Computed values

manganese aluminum [Pmma] by DFT-r2SCAN -> volume 13.5 Å³/atom